DFT results

formula & symmetry & system & theory & remark & result \\
\hline
hexagonal Sc$_{4}$GeN$_{3}$ & P6$_{3}$/mmc, #194 & - & r²SCAN & - & cell length a 3.211 angstrom; c-axis lattice parameter 23.88 angstrom \\
rhombohedral BiSbIn$_{2}$O$_{6}$ & R3, #146 & - & PBEsol & - & average electron effective mass 1.27 m_e \\
CaMg2S3 & P-3m1 & (11-20) surface, 9.4 Å film & r²SCAN & - & surface energy 0.98 J m⁻² \\
TiTaMo2 & Cmcm & - & PET-OMAD-S (machine-learned potential) & - & mean atomic volume 15.8 Å^3/atom \\
Pt5S4Se6 & P-3m1 & neutral Se-on-Pt antisite (site 1 of 3), 45-atom cell, from the pure elements & rVV10 & - & defect formation energy 1.49 eV \\
La2GeMoO8 & I-4 & neutral Ge vacancy, 48-atom cell & PBEsol & doubtful & theoretical largest energy gap near the Fermi level 1.643 eV \\
tetragonal Ca$_{2}$PdIn & P4/mmm, #123 & (110) facet, 7.4 Å slab & PBEsol & - & work function Φ 3.22 eV \\
hexagonal CaSb & P6$_{3}$/mmc, #194 & - & r²SCAN & - & mean atomic volume 32.6 Å^3/atom \\
L12 Ni$_{3}$Ge & Pm-3m, #221 & niobium incorporated on the nickel sublattice, 1 out of 24 & rev-vdW-DF2 & - & density of electronic states g(E) within roughly 0.4 eV on either side of the Fermi level 0.677 states/eV per atom \\
orthorhombic NiCu$_{3}$ & Pmmn, #59 & (001) facet, 8.6 Å slab & r²SCAN & - & surface energy 1.74 J m⁻² \\
rhombohedral La$_{2}$IrAg & R-3m, #166 & - & r²SCAN & doubtful & density of electronic states g(E) within roughly 0.2 eV on either side of the Fermi level 0.394 states/eV per atom \\
orthorhombic ZnSeO$_{3}$ & Pnma, #62 & - & r²SCAN & - & theoretical largest energy gap near the Fermi level 4.189 eV; theoretical E$_{gap}$ (HOMO-LUMO) 4.189 eV \\